r2SCAN+rVV10//rev-vdW-DF2 run on IrCp(CO)2 adsorbed on Ir(111) precovered with 3.7 NH per nm², 1.61 nm² cell (remark: the same calculation in rev-vdW-DF2 missed its lab check on clean surfaces; an adsorbate's ring lies on the surface, and has nearly left its metal; the layer has a lower arrangement that the search missed; the search may have missed a lower arrangement of the layer) finished: E_ads (negative if bound) = -3.43 eV, ΔE_ads relative to the clean surface (positive = weaker adsorption) = 0.65 eV
rev-vdW-DF2 run on H₂ on the (10-15) face of ruthenium precovered by 1,3-cyclohexadiene at 1.8 per nm², 1.69 nm² cell, chd: 1,3-cyclohexadiene (remark: this method missed its lab check on clean surfaces; an adsorbed state may be short-lived; it may split as it lands) finished: E_ads (negative if bound) = -0.55 eV
RPBE-D3//r2SCAN+rVV10 run on SF₆ adsorbed on GaN(0001) with OH on 3/4 of the top Ga atoms and H₂O on the remaining 1/4, coverage 0.95 per nm², intact (remark: not checked against measurements; the slab has an unscreened polarization field; the surface is metastable, as it has a lower form) finished: adsorption energy E_ads (negative = exothermic) = -0.17 eV
HSE06-D3//r2SCAN+rVV10 run on acetylacetone (enol) adsorbed on hydroxylated monoclinic ZrO2(001), with 7.5 bridging OH per nm², coverage 0.93 per nm², intact (remark: not checked against measurements; at best metastable, as a reacted form is lower in r2SCAN+rVV10) finished: adsorption energy E_ads (negative = exothermic) = -1.11 eV
r2SCAN+rVV10//rev-vdW-DF2 run on Rh(acac)(CO)₂ adsorbed on Al-precovered Rh(111) (11.4 Al/nm²), 1.57 nm² cell, acac: acetylacetonate (remark: the same calculation in rev-vdW-DF2 missed its lab check on clean surfaces; the surface itself rearranges; a bond is so stretched that an adsorbate may be little more than its pieces; it may split as it lands; the layer has a lower arrangement that the search missed; the search may have missed a lower arrangement of the layer; the slab's lower magnetic state isn't used) finished: E_ads (negative if bound) = -4.65 eV
r2SCAN+rVV10//rev-vdW-DF2 run on AlH(CH3)2 adsorbed on Al/Ni-terminated NiAl(110) precovered with 3.2 CH2CHCH2 per nm², 0.94 nm² cell (remark: the same calculation in rev-vdW-DF2 missed its lab check on clean surfaces) finished: E_ads (negative if bound) = -2.08 eV, ΔE_ads relative to the clean surface (positive = weaker adsorption) = 0.00 eV
r2SCAN+rVV10 run on MeOH adsorbed on bare Si(111), with adatoms and rest atoms (2×2), coverage 0.65 per nm², intact (remark: this method missed its lab check) finished: adsorption energy E_ads (negative = exothermic) = -0.58 eV
rev-vdW-DF2 run on atomic Cl adsorbed on Al-terminated RuAl(100) precovered with 5.6 Cl per nm², 1.07 nm² cell (remark: this method missed its lab check on clean surfaces; the search may have missed a lower arrangement of the layer) finished: E_ads (negative if bound) = -3.72 eV, ΔE_ads relative to the clean surface (positive = weaker adsorption) = 0.49 eV